Computed values

Crystal, Space group, Case, Method, Result
alpha-MnSO4, -, uniaxial [010] strain of +1.6%, GGA-PBE, longest S–neighbour distance in the first coordination sphere 1.513 Å; average lateral strain -0.374 %
NbWS2Se2, No. 6, uniaxial [010] strain of +0.75%, PBE+D3(BJ), longest S–neighbour distance in the first coordination sphere 2.442 Å; average lateral strain -0.147 %
ZrPtS4, No. 10, uniaxial [010] strain of -1.2%, PBE+D3(BJ), longest S–neighbour distance in the first coordination sphere 2.549 Å; average lateral strain 0.371 %
In4Ga4Se6TeS, No. 38, uniaxial [010] strain of -1%, GGA-PBE, longest S–neighbour distance in the first coordination sphere 2.335 Å; average lateral strain 0.259 %
WSnS4, Pmma, +1% uniaxial strain along [010], PBE+D3(BJ), longest S–neighbour distance in the first coordination sphere 2.435 Å; average lateral strain -0.816 %
Mo4Te7S, No. 8, -3% (001) biaxial strain, rev-vdW-DF2, longest S–neighbour distance in the first coordination sphere 2.433 Å; strain perpendicular to the (001) plane 1.157 %
WMo2ReS8, No. 25, uniaxial [001] strain of -1.5%, PBE+D3(BJ), longest S–neighbour distance in the first coordination sphere 2.424 Å; average lateral strain 0.272 %
Ge4SSe3, No. 6, +2% (001) biaxial strain, rev-vdW-DF2, longest S–neighbour distance in the first coordination sphere 2.525 Å; strain perpendicular to the (001) plane -0.841 %
Pb4SSeTe2, No. 12, uniaxial [100] strain of +0.75%, LDA, longest S–neighbour distance in the first coordination sphere 2.965 Å; average lateral strain -0.256 %
Pd2Se3S, No. 7, external pressure of 1 GPa, rev-vdW-DF2, longest S–neighbour distance in the first coordination sphere 2.387 Å; ΔV/V0 -2.810 %
RbAu3S2, C2/m, -2.25% uniaxial strain along [010], r²SCAN, longest S–neighbour distance in the first coordination sphere 2.319 Å; average lateral strain 0.262 %
SrC2N2S2, No. 15, -2% (001) biaxial strain, r²SCAN, longest S–neighbour distance in the first coordination sphere 1.616 Å; strain perpendicular to the (001) plane 1.293 %
TaMo3S6Se2, Pm, -1% biaxial strain in the (001) plane, PBE+D3(BJ), longest S–neighbour distance in the first coordination sphere 2.427 Å; strain perpendicular to the (001) plane 0.366 %
TaWMo2S8, No. 25, uniaxial [001] strain of +1.6%, PBE+D3(BJ), longest S–neighbour distance in the first coordination sphere 2.453 Å; average lateral strain -0.251 %
CrCS, No. 31, +1.6% (001) biaxial strain, GGA-PBEsol, longest S–neighbour distance in the first coordination sphere 1.720 Å; strain perpendicular to the (001) plane -0.880 %
Pb2SSe, No. 25, uniaxial [010] strain of +1%, GGA-PBE, longest S–neighbour distance in the first coordination sphere 3.221 Å; average lateral strain -0.107 %
PbAs2S4, No. 62, -0.75% (010) biaxial strain, GGA-PBE, longest S–neighbour distance in the first coordination sphere 2.525 Å; strain perpendicular to the (010) plane 0.202 %
Hg2SSe, No. 8, +2.4% (010) biaxial strain, GGA-PBEsol, longest S–neighbour distance in the first coordination sphere 2.605 Å; strain perpendicular to the (010) plane -2.635 %
alpha-CdSO4, No. 31, -, GGA-PBE, longest S–neighbour distance in the first coordination sphere 1.508 Å
GeBi2S2Te2, No. 44, external pressure of 3 GPa, GGA-PBE, longest S–neighbour distance in the first coordination sphere 3.059 Å; ΔV/V0 -8.097 %
PbGeS2, No. 26, -, rev-vdW-DF2, longest S–neighbour distance in the first coordination sphere 2.507 Å
Sb4S3Se3, Pm, +1% uniaxial strain along [010], r2SCAN+D3(BJ), longest S–neighbour distance in the first coordination sphere 2.701 Å
TaMo3S5Se3, Pm, +0.75% uniaxial strain along [001], PBE+D3(BJ), longest S–neighbour distance in the first coordination sphere 2.438 Å; average lateral strain -0.035 %
W2Re2SSe7, No. 6, uniaxial [100] strain of +3.6%, r2SCAN+D3(BJ), longest S–neighbour distance in the first coordination sphere 2.396 Å; average lateral strain -0.781 %
WMo3S8, No. 25, external pressure of 3 GPa, PBE+D3(BJ), longest S–neighbour distance in the first coordination sphere 2.396 Å; ΔV/V0 -4.604 %
CdMnSSe, No. 8, -1.5% (001) biaxial strain, GGA-PBEsol, longest S–neighbour distance in the first coordination sphere 2.535 Å; strain perpendicular to the (001) plane 1.903 %
FeSO4, Pnma, -, GGA-PBEsol, longest S–neighbour distance in the first coordination sphere 1.509 Å
InAuS3, No. 9, +1.5% (001) biaxial strain, GGA-PBEsol, longest S–neighbour distance in the first coordination sphere 2.646 Å; strain perpendicular to the (001) plane -0.455 %
Mg4S3Te, No. 6, uniaxial [010] strain of +1.5%, r²SCAN, longest S–neighbour distance in the first coordination sphere 2.495 Å; average lateral strain -0.563 %
Zn4S3Te, No. 8, external pressure of 8 GPa, GGA-PBE, longest S–neighbour distance in the first coordination sphere 2.338 Å; ΔV/V0 -10.09 %
VFeP2S6, No. 5, -1% (001) biaxial strain, rVV10, longest S–neighbour distance in the first coordination sphere 2.074 Å; strain perpendicular to the (001) plane 0.550 %
demicheleite-(Br) (BiSBr), Pnma, -3% biaxial strain in the (100) plane, PBE+D3(BJ), longest S–neighbour distance in the first coordination sphere 2.708 Å; strain perpendicular to the (100) plane 2.528 %